{"compound": "amorphous SiO2 with 4.1 OH per nm²", "system": "band of the Si-O stretch of OH bonded to Si (mixed with the Si-O stretch of O bonded to Hf and Si; motion of the slab's own bonds; 2 modes per cell) at the reacting site after the step O-H* + O-Hf(C5H5)(NMe2)2* → (O)2Hf(C5H5)(NMe2)* + HNMe2 (earlier: HfCp(NMe2)3 binds at O-H and loses NMe2 as HNMe2), 1.5 nm² cell", "method": "DFT-PBEsol", "remark": "not checked against measurements; one small patch, and a learned potential made the glass; the product may have lower forms; rough, from few k-points", "total in-plane IR intensity per cell (both components added) [km/mol]": 780}
{"compound": "a-InGaZnO4 at a low density of 5.24 g/cm³", "system": "O atom (bonded to 1 In, 1 Ga and 1 Zn at 1.79 to 2.15 Å), defect-free quenched configuration #6", "method": "DFT (r2SCAN)", "remark": "such values missed their lab check; a learned potential made the glass", "nuclear quadrupole coupling constant C_Q of ¹⁷O [MHz]": 3.96, "quadrupolar asymmetry parameter ηQ": 0.57}